Calculated properties

Q: What does r2SCAN+rVV10 give for monoclinic RbNaAgBi (P2₁/m)?
A: The calculated minimum direct band gap with spin-orbit coupling is 0.83 eV.

Task: estimate the DFT-r2SCAN result for tetragonal V₄Rh₅Sb₅ (I4̄).
Answer: calculated minimum direct band gap with spin-orbit coupling 0.86 eV

Q: What does r2SCAN+rVV10 give for triclinic C₈H₉I₃O₂Te (P1̄)?
A: The calculated minimum direct band gap with spin-orbit coupling is 1.80 eV.

Q: What does DFT-r2SCAN give for KRaBP2O8 (Cc)?
A: The calculated minimum direct band gap with spin-orbit coupling is 5.90 eV.

Task: estimate the r2SCAN+rVV10 result for Cs2PdPt2S4 (Fmmm).
Answer: calculated minimum direct band gap with spin-orbit coupling 1.10 eV

Q: What does r2SCAN+rVV10 give for tetragonal K₂CaYbP₂ (P4̄m2)?
A: The calculated minimum direct band gap with spin-orbit coupling is 0.07 eV.

Task: estimate the r2SCAN+rVV10 result for Ag2SnGeSe4 (Pmn21).
Answer: calculated minimum direct band gap with spin-orbit coupling 1.25 eV

Task: estimate the r2SCAN+rVV10 result for triclinic C₁₇H₁₅IO₂S (P1̄).
Answer: calculated minimum direct band gap with spin-orbit coupling 2.93 eV

Q: What does r2SCAN+rVV10 give for monoclinic RbAg₂Sc₃Te₆ (C2/m)?
A: The calculated minimum direct band gap with spin-orbit coupling is 0.76 eV.

Q: What does r2SCAN+rVV10 give for monoclinic Cs₃LiTh₂S₆ (C2/m)?
A: The calculated minimum direct band gap with spin-orbit coupling is 3.03 eV.

Task: estimate the DFT-r2SCAN result for Na6UO6 (R-3).
Answer: calculated minimum direct band gap with spin-orbit coupling 2.26 eV

Task: estimate the r2SCAN+rVV10 result for TlAcSn2Cl8 (P-1).
Answer: calculated minimum direct band gap with spin-orbit coupling 3.11 eV

Task: estimate the r2SCAN+rVV10 result for K2Ag2HfTe4 (C222).
Answer: calculated minimum direct band gap with spin-orbit coupling 1.72 eV

Q: What does r2SCAN+rVV10 give for orthorhombic Ba₂BiAlS₅ (Pnma)?
A: The calculated minimum direct band gap with spin-orbit coupling is 2.45 eV.

Task: estimate the r2SCAN+rVV10 result for cubic Al₄Sb₃As (P4̄3m).
Answer: calculated minimum direct band gap with spin-orbit coupling 1.09 eV

Q: What does r2SCAN+rVV10 give for Tl2HgZn2I6 (P-1)?
A: The calculated minimum direct band gap with spin-orbit coupling is 2.46 eV.

Task: estimate the DFT-r2SCAN result for Th(AsO4)Br (C2/m).
Answer: calculated minimum direct band gap with spin-orbit coupling 3.48 eV

Task: estimate the DFT-r2SCAN result for rhombohedral TlAcBi₂O₆ (R3).
Answer: calculated minimum direct band gap with spin-orbit coupling 2.32 eV

Task: estimate the DFT-r2SCAN result for monoclinic Cs₂Pb₃ (C2/c).
Answer: calculated minimum direct band gap with spin-orbit coupling 0.17 eV

Q: What does DFT-r2SCAN give for tetragonal RaBe₂P₂ (I4/mmm)?
A: The calculated minimum direct band gap with spin-orbit coupling is 0.81 eV.

Q: What does r2SCAN+rVV10 give for rhombohedral NaTlPb₂Cl₆ (R3)?
A: The calculated minimum direct band gap with spin-orbit coupling is 2.75 eV.

Q: What does DFT-r2SCAN give for rhombohedral RbRa₂IO₆ (R3̄)?
A: The calculated minimum direct band gap with spin-orbit coupling is 3.67 eV.

Task: estimate the r2SCAN+rVV10 result for monoclinic C₁₂H₆HgI₂N₂O₂ (Cc).
Answer: calculated minimum direct band gap with spin-orbit coupling 1.08 eV

Task: estimate the DFT-r2SCAN result for AgSn2(PO4)3 (R-3).
Answer: calculated minimum direct band gap with spin-orbit coupling 3.06 eV